Calculated properties

MgPt<sub>2</sub>Zn<sub>2</sub>Ga<sub>2</sub> (#166)
functional: DFT-HSE06
DOS within ~0.4 eV of E<sub>F</sub>: 0.215 states/eV per atom

Pd<sub>4</sub>Ag<sub>5</sub> (#12), platinum dopant on a palladium site (Pt<sub>Pd</sub>) (next to 8 Ag and 4 Pd), 1 in 16
functional: BLYP
DOS within ~0.4 eV of E<sub>F</sub>: 0.443 states/eV per atom

Mg2Ni3B (R-3m), neutral B-on-Ni antisite, 24-atom cell
functional: HISS
DOS within ~0.4 eV of E<sub>F</sub>: 0.246 states/eV per atom

Pt5Ag (P4/mmm), neutral Pt vacancy (site 1 of 3), 24-atom cell
functional: r2SCAN+SOC
DOS within ~0.4 eV of E<sub>F</sub>: 0.983 states/eV per atom

TaMo<sub>3</sub>Se<sub>8</sub> (#6)
functional: HSE06+D3(BJ)
remark: doubtful: the average over energy may be far from the value at the Fermi level itself, and can even change the other way
DOS within ~0.4 eV of E<sub>F</sub>: 0.228 states/eV per atom

Pd<sub>2</sub>CoNiGe<sub>2</sub> (#115)
functional: DFT-PBEsol
DOS within ~0.4 eV of E<sub>F</sub>: 0.537 states/eV per atom
energy relative to the composition-weighted average of PdNiGe and PdCoGe in their P4/nmm forms: -13.98 meV/atom

Sc2ZrIr9 (P4/mmm), neutral Ir-on-Sc antisite, 24-atom cell
functional: DFT-PBEsol
DOS within ~0.4 eV of E<sub>F</sub>: 0.762 states/eV per atom

CuAuSn (I4/mmm), Li substituting for Au, 1 in 10
functional: DFT-r2SCAN
DOS within ~0.4 eV of E<sub>F</sub>: 0.296 states/eV per atom

ordered Sc<sub>2</sub>Ga<sub>2.5</sub>Al<sub>0.5</sub> (#83), neutral aluminum antisite on the gallium site (Al<sub>Ga</sub>) (9-fold site), 30-atom cell
functional: DFT-PBEsol
DOS within ~0.4 eV of E<sub>F</sub>: 0.486 states/eV per atom

Nb<sub>2</sub>GaC MAX phase, bromine dopant on a carbon site (Br<sub>C</sub>), 1 in 8
functional: DFT-HSE06
DOS within ~0.4 eV of E<sub>F</sub>: 0.363 states/eV per atom

NiCuAl3 (R3m), neutral Cu-on-Ni antisite, 35-atom cell
functional: DFT-r2SCAN
DOS within ~0.4 eV of E<sub>F</sub>: 0.333 states/eV per atom

Zr<sub>4</sub>TaN<sub>4</sub> (#87), neutral vacancy on the zirconium sublattice (V<sub>Zr</sub>), 36-atom cell
functional: r2SCAN+SOC
DOS within ~0.4 eV of E<sub>F</sub>: 0.359 states/eV per atom

GeSi<sub>6</sub>C (#38)
functional: DFT-HSE06
DOS within ~0.4 eV of E<sub>F</sub>: 0.047 states/eV per atom

Hf<sub>2</sub>Ge (#189), neutral vacancy on the germanium sublattice (V<sub>Ge</sub>) (site 2 of 2), 27-atom cell
functional: DFT-r2SCAN
DOS within ~0.4 eV of E<sub>F</sub>: 0.552 states/eV per atom

Sc<sub>5</sub>Bi<sub>3</sub>S (#193), tungsten dopant on a bismuth site (W<sub>Bi</sub>), 8.33% W
functional: DFT-HSE06
DOS within ~0.4 eV of E<sub>F</sub>: 0.497 states/eV per atom

Sr<sub>3</sub>Cu<sub>2</sub>Ge<sub>3</sub> (#63)
functional: optB88-vdW
DOS within ~0.4 eV of E<sub>F</sub>: 0.525 states/eV per atom